Calculated properties

We ran rVV10 on monoclinic BaO6SrTi2 (#6) ((100)-plane biaxial strain: +1.6%) and found that its electron effective mass m* is 0.61 m_0. When proustite (Ag3AsS3) ((0001)-plane biaxial strain: -3.6%) is calculated with DFT (PBE), the electron effective mass m* is 0.43 m_0. When rhombohedral B2HgO6Ti (#148) is calculated with DFT (PBEsol), the electron effective mass m* is 1.02 m_0. We ran DFT (PBEsol) on trigonal MgN2Ti (#156) (under 12 GPa pressure) (remark: doubtful) and found that its electron effective mass m* is 0.75 m_0. We ran DFT (PBEsol) on triclinic Ge3Mg4N8Si (#1) and found that its electron effective mass m* is 0.27 m_0. When orthorhombic AlGa3P2Sb2 (#24) is calculated with DFT (PBE) (remark: doubtful: the gap is so narrow that the bands may be inverted), the electron effective mass m* is 0.04 m_0. We ran PBE+D3(BJ) on rhombohedral OSeTeY2 (#160) and found that its electron effective mass m* is 0.46 m_0. When h-BN (P63/mmc) is calculated with DFT (PBE), the electron effective mass m* is 0.51 m_0.